First-principles data

DFT-PBE gives SrIr2Si2 [I4/mmm] a volume per atom of 18 Å^3/atom.
DFT-PBE gives ordered Ba<sub>0.5</sub>Sr<sub>0.5</sub>Tl<sub>3</sub> [#123] a total magnetic moment per atom of 0.0 μB/atom.